Simulation summary

GGA-PBEsol run on PbCl2 [P21/m, no. 11], +0.5% biaxial strain in the (100) plane finished: strain energy Es = 0.144 meV per atom, mean in-plane normal stress in the tension-positive convention = 0.158 GPa
rVV10 run on ordered LuI0.5Cl0.5Br2 [P1, no. 1], on the lattice of In2IClBr4 (remark: without LO-TO splitting) finished: highest optical phonon frequency at Γ = 236 cm-1
r²SCAN run on AgLuSrSe3 [Cmcm, no. 63] finished: CBM effective mass = 0.61 m₀
PET-OMAD-S (machine-learned potential) run on Al9WNbZr [Fmm2, no. 42] finished: incompressibility = 120 GPa
r²SCAN run on Ga2AlBN4 [P-42m] finished: ρ = 5.036 g/cm^3, average nearest-neighbor distance = 1.747 Å, cell parameter a = 4.253 Å, unit cell dimension c = 4.253 Å, first-shell ⟨d⟩ at the N site = 1.646 Å
GGA-PBEsol run on GaAl2RuMn2 [I4mm, no. 107] finished: magnetization M = 0.70 μ_B/atom
HSE run on Mg2Ca2PAsI2 [P2/m, no. 10] finished: mean atomic volume = 28.2 A^3/atom
PET-MAD-S 1.6 (machine-learned potential) run on Sr2SiN2F2 [P-3m1, no. 164] finished: second-order elastic constant C11 = 82.38 GPa, second-order elastic constant C12 = 40.11 GPa, second-order elastic constant C13 = 47.99 GPa, second-order elastic constant C33 = 143.6 GPa, second-order elastic constant C44 = -1.11 GPa
HSE run on SbGaF6 [R-3, no. 148] finished: mean atomic volume = 16.0 A^3/atom
HISS run on ordered In0.8Al0.2N [R3m, no. 160] finished: mean atomic volume = 14.1 A^3/atom
SCAN run on Al3AuCa3Si2 [P-62m, no. 189] (remark: doubtful) finished: DOS within ~0.2 eV of EF = 0.178 states/eV per atom
HSE run on ScPdAuZn [F-43m] finished: lowest zone-center optical phonon frequency (negative if imaginary) = 80.05 cm-1
r²SCAN+D3(BJ) run on ZrSe5 [Cmcm, no. 63] finished: mean atomic volume = 26.3 A^3/atom
PET-OMat-S+D3(BJ) (machine-learned potential) run on SrBa2Sb2 [P-3m1, no. 164] finished: incompressibility = 28 GPa
GGA-PBEsol run on ordered Ba0.5Sr1.5Zn0.5Cd0.5 [Amm2, no. 38] finished: incompressibility = 19 GPa
r²SCAN run on AuPd [C2/m, no. 12] finished: cell parameter a = 9.417 Å, lattice parameter b = 2.859 Å, unit cell dimension c = 4.888 Å, ρ = 15.56 g/cm^3, average nearest-neighbor distance = 2.811 Å, lattice parameter β (conventional cell) = 100.3 deg
HSE run on In2ScAg3Se6 [C2/m, no. 12] finished: calculated band gap Eg = 1.61 eV
PET-OMat-S (machine-learned potential) run on Ti4AuZn [P4/mmm] finished: mean atomic volume = 16.7 A^3/atom
r²SCAN run on ordered Mn3In0.5Ga0.5C [Fm-3m, no. 225], -1% uniaxial strain along [001] finished: mean atomic volume = 13.0 A^3/atom
r²SCAN run on Zr6WPt [I4/mmm], -0.8% uniaxial strain along [110] finished: DOS within ~0.2 eV of EF = 1.033 states/eV per atom, strain energy Es = 0.595 meV per atom, uniaxial stress (tension positive) = -1.150 GPa
r²SCAN+rVV10 run on 1T-HfS2, +1.5% uniaxial strain along [11-20] finished: mean atomic volume = 22.4 A^3/atom
GGA-PBEsol run on Hg4SnPb3S4 [P3m1] (remark: doubtful: the gap is so narrow that the bands may be crossed or inverted) finished: calculated Eg^dir = 0.279 eV
WC run on Al3Co2Ru [P4/mmm, no. 123] finished: DOS within ~0.2 eV of EF = 0.447 states/eV per atom
SevenNet-0 (machine-learned potential) run on SnCu2Ba [R-3m, no. 166] finished: formation enthalpy = -0.30 eV per atom